DFT results

Within HSE, CsAgO<sub>2</sub> (#47) is found to have an energy of formation of -0.45 eV/atom.
Within r2SCAN+rVV10, Zr<sub>2</sub>MoSn<sub>2</sub>Se<sub>10</sub> (#156) is found to have an energy of formation of -0.85 eV/atom.
Within AM05, CuAuAgSn<sub>2</sub> (#156) is found to have an energy of formation of 0.12 eV/atom.
Hf<sub>4</sub>Zn<sub>2</sub>In<sub>5</sub> (#10) was studied in GGA-PBEsol, where its energy of formation equals -0.22 eV/atom.
CSi5 (R32) was studied in GGA-PBEsol, where its energy of formation equals 0.23 eV/atom.
CaLu<sub>2</sub>TiP<sub>4</sub> (#10) was studied in GGA-PBEsol, where its energy of formation equals -1.28 eV/atom.
Within LDA, Cu<sub>2</sub>HgZrS<sub>2</sub>Te<sub>2</sub> (#5) (remark: doubtful: it includes the strain energy of another functional's geometry) is found to have an energy of formation of -0.44 eV/atom.
MgHg3S4 (R3m) was studied in AM05, where its energy of formation equals -0.43 eV/atom.
SnTiSSe<sub>3</sub> (#6) was studied in r2SCAN-L (remark: doubtful: it includes the strain energy of another functional's geometry), where its energy of formation equals -0.81 eV/atom.
InGa<sub>3</sub>SbAs<sub>3</sub> (#156) was studied in GGA-PBEsol, where its energy of formation equals -0.20 eV/atom.
ZrCu<sub>2</sub>Sb (#194) was studied in r2SCAN+rVV10, where its energy of formation equals -0.21 eV/atom.
Within GGA-PBEsol, LaAgF<sub>4</sub> (#123) is found to have an energy of formation of -3.04 eV/atom.